LDA predicts that the neutral Geᵢ defect in trigonal ordered Sn₀.₂₅Ge₀.₇₅ (#156) (Sn-rich case, periodic cell with 36 atoms) (remark: doubtful: it includes the strain energy of another functional's geometry) has a formation energy E_f of 2.06 eV.
MACE-MPA-0 (machine-learned potential) gives the neutral Taᵢ defect in M'-TaYO₄ (relative to the pure elements, supercell of 24 atoms) a formation energy E_f of 5.37 eV.
PET-OMat-S (machine-learned potential) gives a neutral Mg vacancy in KNaMg2As2 (P4mm) (24-atom cell, from the pure elements) a formation energy E_f of 2.79 eV.
PET-OMat-S (machine-learned potential) gives the neutral V_Si defect (site 2 of 2) in orthorhombic CoAuSi₂ (cobalt gold silicide) (#31) (relative to the pure elements, supercell of 32 atoms) a formation energy E_f of 0.00 eV.
GGA-PBE predicts that a neutral O interstitial in CaRh2 (Fd-3m) (24-atom cell, Ca-rich) has a formation energy E_f of -1.26 eV.
r²SCAN+D3(BJ) predicts that the neutral Zr_Ti defect (site 1 of 2) in orthorhombic ordered Zr₀.₂₅Ti₀.₇₅O₂ (#65) (relative to the pure elements, supercell of 24 atoms) (remark: doubtful: it includes the strain energy of another functional's geometry) has a formation energy E_f of -0.96 eV.
MACE-MPA-0 (machine-learned potential) gives the neutral V_Cu defect in fcc Cu (relative to the pure elements, supercell of 27 atoms) a formation energy E_f of 1.07 eV. In experiments on Cu (fcc, Fm-3m), the vacancy formation energy is 1.27 eV (quenching).
GGA-PBE predicts that the neutral V_In defect (site 1 of 4) in trigonal In₂AlSb₃ (indium aluminum antimonide) (#156) (relative to the pure elements, supercell of 36 atoms) (remark: doubtful) has a formation energy E_f of 2.10 eV.
PET-OMat-S (machine-learned potential) gives the neutral V_N defect (site 2 of 2) in orthorhombic HfTi₂CN₂ (#44) (relative to the pure elements, supercell of 30 atoms) a formation energy E_f of 2.76 eV.
GGA-PBEsol predicts that the neutral V_Si defect (next to 1 Ge, 1 Mo, 4 Si and 4 W) in monoclinic MoW₂GeSi₅ (#8) (relative to the pure elements, supercell of 27 atoms) (remark: doubtful: it includes the strain energy of another functional's geometry) has a formation energy E_f of 3.02 eV.
GGA-PBE predicts that the neutral V_N defect (site 1 of 4) in monoclinic GeSi₂N₄ (#9) (relative to the pure elements, supercell of 28 atoms) has a formation energy E_f of 3.91 eV.
revPBE gives a neutral Si vacancy (site 5 of 5) in Ge3Si5 (R3m) (32-atom cell, Si-rich) (remark: doubtful: it includes the strain energy of another functional's geometry) a formation energy E_f of 2.86 eV.